| compound | space group | case | functional | remark | E_f [eV per atom] | observed |
|---|---|---|---|---|---|---|
| WMo4Si3 | I4/mcm | - | DFT-PBEsol | - | -0.42 | - |
| Ti5Sb | Cmmm | - | DFT-HSE06 | doubtful: it includes the strain energy of another functional's geometry | -0.27 | - |
| tetragonal red lead | P4_2/mbc, tetragonal | - | DFT-PBEsol | - | -1.07 | formation enthalpy -734.7 kJ/mol (tetragonal, 298 K) |
| tetragonal Cu5AgPt4 | P4/mmm, tetragonal | - | PET-MAD-S 1.6 (machine-learned potential) | - | -0.12 | - |
| monoclinic Ta2Te3 | P2_1/m, monoclinic | 2D slab, 1L | r²SCAN+D3(BJ)+SOC | doubtful: it includes the strain energy of another functional's geometry | -0.25 | - |
| orthorhombic Ti7HfN4 | Imm2, orthorhombic | - | r²SCAN+SOC | doubtful: it includes the strain energy of another functional's geometry | -1.44 | - |
| Sc2HfO5 | Cmcm | - | SCAN | doubtful: it includes the strain energy of another functional's geometry | -3.92 | - |
| trigonal Ga2AlFe9 | P-3m1, trigonal | - | SevenNet-l3i5 (machine-learned potential) | - | -0.23 | - |
| tetragonal SnBa4P | P4/mmm, tetragonal | - | MACE-MPA-0 (machine-learned potential) | - | -0.66 | - |
| NaLi2Lu3Rh3Sb3 | Imm2 | - | SevenNet-0 (machine-learned potential) | - | -0.67 | - |
| tetragonal Ag4CaP2 | P4_2/mnm, tetragonal | - | DFT-PBEsol | - | -0.33 | - |
| Bi2Sb2SeSTe4 | - | 2D slab | DFT (LDA) | doubtful: it includes the strain energy of another functional's geometry | -0.17 | - |
| orthorhombic In5Ag | Cmmm, orthorhombic | - | DFT-r2SCAN | - | 0.03 | - |
| tetragonal Al2CuAgSe4 | I-42m, tetragonal | - | PET-OMat-S (machine-learned potential) | - | -0.60 | - |
| trigonal GaAl3Ba2O8 | P3, trigonal | - | SevenNet-0+D3(BJ) (machine-learned potential) | - | -2.93 | - |
| rhombohedral Ti3ZrTe8 | R-3m, rhombohedral | 2D slab, 1L | SevenNet-0 (machine-learned potential) | doubtful: it includes the strain energy of another functional's geometry | -0.78 | - |